Calculated properties

DFT-r2SCAN run on hexagonal BN, Mg_B–Mg_B pair (remark: Mg_B–Mg_B(+2) can rearrange into a lower defect; the host may rearrange around Mg_B–Mg_B(+2); the host may rearrange around Mg_B–Mg_B(+1); Mg_B–Mg_B can rearrange into a lower defect) finished: (+2/+1) CTL above the VBM = -0.44 eV
DFT-HSE06 run on beta-N₄Si₃, point defect Auᵢ finished: (+1/0) CTL above the VBM = 3.32 eV, (+1/0) CTL below the CBM = 2.45 eV, (0/−1) CTL above the VBM = 3.48 eV, (0/−1) CTL below the CBM = 2.28 eV